Computed values

BEEF-vdW predicts that a neutral Cu-on-Ag antisite (next to 2 Ag, 6 Cu and 4 Sn) in Ag2Cu3NiSn2 (Pm) (32-atom cell, from the pure elements) (remark: doubtful: it includes the strain energy of another functional's geometry) has a formation energy of -0.42 eV.
DFT-PBEsol predicts that a (110)-oriented surface of Sr-Zn-In compound Sr4ZnIn (P4/mmm, No. 123) (11.2 Å thin film) has a surface energy of 0.49 J/m2.
SCAN+rVV10 predicts that a neutral S vacancy (site 1 of 4) in PtSn3S4Se4 (Pm, No. 6) (24-atom simulation cell, with respect to the elemental phases) (remark: doubtful: it includes the strain energy of another functional's geometry) has a formation energy of 1.64 eV.
EAM (force field) gives the Au-Ag compound AuAg (Pmma, No. 51) a volume of 16.9 Å³/atom.